(001)-oriented r-TiAl$_2$ surface, 12.2-Å-thick slab by EAM (force field) => surface energy γ 1.09 J/m^2
(001)-oriented β-gallium oxide surface [C2/m, No. 12], 11.3-Å-thick slab by revPBE (remark: doubtful: it includes the strain energy of another functional's geometry) => surface energy γ 1.25 J/m^2